First-principles data

Hg2U(11-20) surface (No. 191), 10.1 Å thick
functional: DFT (LDA)
workfunction: 4.31 eV

Al4As6GaIn (No. 156), neutral Va_As (site 3 of 6), 48-atom supercell
functional: mBEEF
remark: doubtful: the moment doesn't fit the electron count, so bands are partly filled on this k-mesh
net spin magnetisation per cell: 0.778 μB
maximum spin magnetic moment on a single atom: 0.053 μB

P2Pd8Sb(100) surface (No. 12), 3.5 Å thick
functional: DFT (PBEsol)
workfunction: 4.72 eV

ordered Ta0.2Nb0.8(001) surface (No. 87), 9.8 Å thick
functional: DFT (PBEsol)
specific surface energy: 2.64 J/m²

BiIn3Sb2Te9 (No. 8), isolated sheet, 2-layer-thick film
functional: r2SCAN+rVV10+SOC
remark: doubtful
E_vac − E_VBM: 5.25 eV

CaP2Zr (No. 166)
functional: DFT (r2SCAN)
lattice parameter a: 3.859 Å
unit cell dimension c: 19.82 Å

Mg3MnO4(100) surface (No. 139), 6.4 Å thick
functional: DFT (PBEsol)
remark: not the ground state
specific surface energy: 0.88 J/m²

CN4Sc5 (No. 87)
functional: rVV10
remark: doubtful: it includes the strain energy of another functional's geometry
formation energy from the elements: -1.66 eV per atom

HfZrTiS6, sheet
functional: LDA+SOC
E_vac − E_VBM: 6.36 eV

beryllium selenide, As_Se in a sheet, doped with 12.5% arsenic
functional: DFT (r2SCAN)
remark: doubtful
workfunction: 5.72 eV

ordered GaSe0.75S0.25 (No. 8), isolated sheet, 1L
functional: r2SCAN+D3(BJ)
remark: doubtful
harmonic average of the effective mass of holes over crystal directions: 3.056 m_e

AlAu(101) surface (No. 140), 10.5 Å thick
functional: HSE03+SOC
workfunction: 4.15 eV